formula	symmetry	method	result
TaMnCoAl	F-43m	r²SCAN	computed min. direct gap (incl. SOC) 0.48 eV
Fe₂S₃Sb	Pm	r²SCAN	mean net atomic charge of Fe from Bader analysis 0.71 e; mean net atomic charge of Sb from Bader analysis 0.57 e; mean net atomic charge of S from Bader analysis -0.66 e